DFT results

We ran GFN1-xTB (tight binding) on Si3Ge (space group P-4m2) and found that its volume is 23 A^3/atom.
When rutile GeO2(100) surface (11.1 Å slab) is calculated with PBEsol, the E_surf is 1.1 J m-2.
We ran LDA on Ag3Li2Cd (space group P-3m1) and found that its DOS within ~0.4 eV of EF is 0.278 states/eV per atom.
As measured, HfN (Fm-3m) has a work function of 3.7 eV. We ran PBE on B1 HfN(110) surface (12.7 Å slab) and found that its WF is 3.7 eV.
We ran HSE06@PBE on the (10-10) surface of MgZnO2 (space group R-3m) (5.3 Å film) and found that its electron affinity is 3.6 eV.
When Ni2Cu3(110) surface (space group I4/mmm) (3.5 Å slab) is calculated with PBE, the DOS within ~0.2 eV of EF is 1.185 states/eV per atom, the electron spin polarization in an energy window around EF is -67.41 % and the largest atomic spin magnetic moment is 0.502 μ_B.
When Zn at the In position in In3GaN4 (space group P-43m) (substitution level 1/12) is calculated with PET-MAD-S 1.6 (machine-learned potential), the energy of substitution is 1.0 eV.
We ran PBE on CoNiSi4 (space group P4/mmm) and found that its cell parameter a is 3.811 Å, its lattice parameter c is 5.366 Å, its crystallographic density Dx is 4.901 g/cm^3, its mean NN distance is 2.321 Å and its closest atom–atom distance is 2.317 Å.
Measurements on Si3N4 (amorphous) find an electron affinity of 2 eV. When β-Si3N4(0001) surface (4.4 Å slab) is calculated with LAK, the electron affinity is 4.4 eV.
We ran PBEsol on HfZr2Si3N8 (space group P1) and found that its directionally averaged hole effective mass (harmonic mean) is 1.524 m0, its Voigt–Reuss–Hill shear modulus is 72.68 GPa, its isotropic Young's modulus in the Voigt–Reuss–Hill (VRH) scheme is 189.2 GPa, its maximum zone-centre vibrational frequency of the computational cell is 890.0 cm-1, its excess enthalpy over a mechanical mixture of R3 Hf3Si3N8 and R3 Zr3Si3N8 is 0.272 meV per atom and its Hill-averaged Poisson ratio is 0.301.
We ran HSEsol on CsCrP2Te7 (space group C2) and found that its net magnetic moment μ is 0.3 Bohr magnetons per atom.
When a neutral Sb vacancy (next to 2 Se and 4 Te) in a sheet of BiSbSeTe2 (periodic cell with 20 atoms) is calculated with LDA (remark: doubtful), the WF is 5.3 eV.
When a (110) film of AlAs (about 8 Å thick, with N for the outermost As) is calculated with r²SCAN, the ionization potential is 4.9 eV.
When the neutral H interstitial in Hg3Zn3SeTe5 (space group P3m1) (36-atom host supercell, chemical potentials taken from the elemental phases) is calculated with SevenNet-0 (machine-learned potential), the formation enthalpy is 0.4 eV.
We ran WC on Sr2LaFeO6 (space group R-3) and found that its largest atomic spin magnetic moment is 2.440 μ_B.
When the (010) surface of BaAl2Si2 (space group Pnma) (4.3 Å film) is calculated with WC, the electron affinity is 2.8 eV.
We ran r2SCAN+D3(BJ) on a sheet of Bi3SbTe6 (space group Cm) (3 layers) and found that its effective mass of electrons is 0.11 m0.
When MgZnHf4N6I2 (space group I4/mmm) is calculated with r²SCAN, the theoretical energy gap is 0.0 eV.
We ran PBEsol on the (001) surface of MnAu2 (space group I4/mmm) (17.4 Å film) and found that its WF is 5.0 eV.
We ran PBEsol on the (100) surface of K5Cl3Br2 (space group Immm) (6.7 Å film) and found that its theoretical energy gap is 4.0 eV.
When WIrO4(010) surface (space group Cmmm) (13.3 Å slab) is calculated with PBE (remark: doubtful: it includes the strain energy of another functional's geometry), the E_surf is 1.0 J m-2.
When a neutral Zn vacancy (site 1 of 2) in MgCd2Zn3O6 (space group C2) (periodic cell with 36 atoms) is calculated with revPBE+D3(BJ), the net spin magnetization integrated over the cell is 1.998 μ_B and the largest atomic spin magnetic moment is 0.318 μ_B.
When a 2D form of W2MoS3Se3 (space group Cm) (thickness 1 layer) is calculated with vdW-DF-cx (remark: doubtful), the ionization potential is 5.6 eV.
We ran WC on CuAl2-type Zr2Fe(101) surface (8.3 Å slab) (remark: doubtful: it includes the strain energy of another functional's geometry) and found that its E_surf is 2.1 J m-2.